DFT results

Within r²SCAN+D3, Ge–Si–Te glass (21 at.% Ge, 15 at.% Si and 64 at.% Te) (remark: a learned potential made the glass) is found to have a formation energy of 0.040 eV/atom.
Within r²SCAN+D3, Ge–Si–Sb–Te–Se glass (21 at.% Ge, 12 at.% Si, 19 at.% Sb, 38.4 at.% Te and 9.6 at.% Se) (remark: a learned potential made the glass) is found to have a formation energy of 0.005 eV/atom.